compound & space group & system & method & work function Φ [eV] & experiment \\
\hline
Co6Ge2B & Amm2 & (031) surface, ending in Co over Co and Co & r2SCAN meta-GGA & 4.37 & - \\
ZrRhSn & P-62c & (10-10) surface, ending in Zr over Zr and 2 Rh & r2SCAN meta-GGA & 3.91 & - \\
tetragonal LaIrGe3 (lanthanum iridium germanide) & I4mm & (001) face, Ir-terminated, with 2 Ge beneath & r2SCAN meta-GGA & 4.85 & - \\
C15 GdRh2 (111) & - & Rh-terminated, with Gd beneath & r2SCAN meta-GGA & 3.22 & - \\
GdZnSn2 & P4/nmm & (001) surface, ending in 2 Sn over Gd & r2SCAN meta-GGA & 4.66 & - \\
SrCa2Zn4 & Immm & (011) surface, ending in Sr over Zn & r2SCAN meta-GGA & 2.64 & - \\
tetragonal ordered Hf0.2Zr0.8C (101) & I4/mmm & terminated by a half-occupied layer of C, with Zr, C, Zr, C, Zr, C and Hf beneath & r2SCAN meta-GGA & 3.54 & - \\
Pr5Sn3 & P63/mcm & (10-10) surface, ending in Sn over Pr & r2SCAN meta-GGA & 4.07 & - \\
rhombohedral Sb8S9 (0001) & R-3m & Sb-terminated, with Sb beneath & r2SCAN+rVV10 & 4.70 & - \\
trigonal Sr9In3O2 (strontium indium oxide) & P-3m1 & (10-10) face, terminated by a half-occupied layer of Sr, with Sr beneath & r2SCAN meta-GGA & 2.63 & - \\
TaW & Imma & (001) surface, ending in W over Ta & r2SCAN meta-GGA & 4.88 & - \\
Sc3AgAl3Si2 & P-62m & (10-10) surface, ending in ScAgAl over Al & r2SCAN meta-GGA & 3.91 & - \\
MnPd2 & Pnma & (100) surface, ending in Pd over MnPd & r2SCAN meta-GGA & 4.39 & - \\
cubic In3SeS3 (211) & I-43m & terminated by a half-occupied layer of S, with In3SeS3 beneath & r2SCAN meta-GGA & 4.84 & - \\
zinc-blende BP (100) & - & terminated by a half-occupied layer of P, with B beneath & r2SCAN meta-GGA & 5.42 & - \\
hexagonal Ca-Ni compound CaNi5 (10-10) & P6/mmm & Ni-terminated, with 2 Ni beneath & r2SCAN meta-GGA & 4.90 & - \\
cubic Zr4CN3 (100) & Pm-3m & Zr2CN-terminated, with Zr2N2 beneath & r2SCAN meta-GGA & 2.73 & - \\
dyscrasite (Ag3Sb) & Pmm2 & (010) face, terminated by a half-occupied layer of AgSb, with 2 Ag beneath & r2SCAN meta-GGA & 4.81 & - \\
tetragonal ZrNi4As2 (zirconium nickel arsenide) & P42/mnm & (110) face, terminated by a half-occupied layer of Ni, with Ni2As beneath & r2SCAN meta-GGA & 4.57 & - \\
tetragonal Sr-Zn compound SrZn11 (101) & I41/amd & Sr-terminated, with 2 Zn beneath & r2SCAN meta-GGA & 3.11 & - \\
Cr2B & I4/mcm & (110) surface, ending in Cr over 2 B & r2SCAN meta-GGA & 3.67 & Cr2B (phase not stated): work function = 2.46 eV (thermionic emission) \\
orthorhombic SrCaSnN (strontium calcium tin nitride) & Cmcm & (001) face, SrCaSnN-terminated, with SrCaSnN beneath & r2SCAN meta-GGA & 3.20 & - \\
orthorhombic CaGe (calcium germanide) & Cmcm & (001) face, terminated by a half-occupied layer of CaGe, with CaGe beneath & r2SCAN meta-GGA & 3.35 & - \\
C40 VSi2 & P6422 & (10-10) surface, ending in V over 2 Si & r2SCAN meta-GGA & 3.66 & VSi2 (P6222): work function = 3.2 eV (298 K) \\